First-principles data

Task: estimate the PET-OMAD-S+D3(BJ) (machine-learned potential) result for MoSSe (space group P-6m2, hexagonal) (P-6m2 ordering, 5% unlike pairs).
Answer: total energy with respect to the P3m1-ordered phase 2.429 meV per atom